First-principles data

TiRu4Zn2Ge (P4/mmm) / DFT (PBEsol) / E_form -0.3 eV/atom
NbRhAl2 (P4/mmm) / DFT-LDA / density of states within about 0.2 eV of the Fermi energy 0.385 states/eV per atom / Fermi velocity averaged over the Fermi surface 4.873 10⁵ m/s
ScNiC2 (Amm2) / HSE06 hybrid DFT / E_form -0.4 eV/atom
CuPt3 (Pmmm) / DFT (PBEsol) (remark: without LO-TO splitting) / highest Γ-point phonon frequency 205 cm^-1
PdAg4Sn (C2/m) / MACE-MPA-0 (machine-learned potential) / bulk modulus B 81 GPa
MoPt3Zn2 (P4/mmm) / r2SCAN meta-GGA / average volume per atom 15 Å^3/atom
In3Al3PAs5 (P3m1) / DFT (PBEsol) / E_form -0.3 eV/atom
B5N2P2As (R3m) / r2SCAN+SOC / E_form -0.1 eV/atom
CoNiW2Sb4 (P-3m1) / r2SCAN+rVV10 / average volume per atom 18 Å^3/atom
Cu2ZnSnSe2S2 (Pmn21) / PET-MAD-S 1.6+D3(BJ) (machine-learned potential) / bulk modulus B 69 GPa
IrSiTe (P21/c) / PET-MAD-S 1.6 (machine-learned potential) (remark: without LO-TO splitting) / highest Γ-point phonon frequency 474 cm^-1
Lu3AlO (Pm-3m) / DFT (PBEsol) / computed band gap 0.0 eV